| Compound | Space group | System | Functional | Remark | Energy relative to the P21/m order with 30% unlike pairs [meV/atom] |
|---|---|---|---|---|---|
| HfTi3Si4 | #31 | Pmn21 order with 20% unlike pairs | WC | doubtful: it includes the strain energy of another functional's geometry | -6.705 |